Mo2Se3Te (P3m1), -1.2% biaxial strain in the (0001) plane by GLLB-SC => harmonic mean of the directional hole effective masses 1.431 mₑ
PdTe2 (P-3m1) by MACE-MPA-0 (machine-learned potential) (remark: without LO-TO splitting) => ω_max(Γ) 154 cm⁻¹
HgGeTe2, 2D sheet, +2.4% biaxial strain in its plane by RPBE (remark: doubtful) => electron affinity 4.8 eV
TiNbTa4C4 (C2/m) by PET-OMat-S (machine-learned potential) => incompressibility 245 GPa